| crystal | space group | case | theory | density of electronic states g(E) within roughly 0.2 eV on either side of the Fermi level [states/eV per atom] |
|---|---|---|---|---|
| cubic TiFeCuAl(110) surface | F4̄3m, No. 216 | 16.6-Å-thick slab | r2SCAN | 0.782 |